Simulation summary

We ran LAK + defect scattering theory on the point defect Ru_Al in CuAl (C2/m) (Al(4i) site with d_NN = 2.50 Å (to Cu), cell angle β = 125°) (remark: not checked against measurements) and found that its orientationally averaged specific residual resistivity (dilute limit) is 31.8 μΩ cm per at.%.
We ran ωB97M-V/SMD//B3LYP-D4 on the third transition state in the aqueous cleavage of the Si-O bond of Si(OH)3-OH by HF with HCl (3 further explicit waters, etchant at 1 mol/L, its parts already together, associative path; at this point: Si-O breaks) and found that its Wiberg bond index (WBI) for the Si-O bond to the departing group is 0.24, its charge of the central Si in Knizia's intrinsic atomic orbital scheme is 1.96 e and its IAO charge on the leaving O is -0.74 e.